According to HISS, Hf at the Zr position (Hf(Zr)) in zirconium titanium nitride (ZrTiN) in Pmmn, orthorhombic (25% Hf substitution) has a DOS near E_F (about ±0.4 eV) of 0.479 states/eV per atom. According to OFR2, Pb at the Sn position (Pb(Sn)) in hexagonal SnTi3 (16.7% Pb substitution) has a DOS near E_F (about ±0.4 eV) of 1.207 states/eV per atom.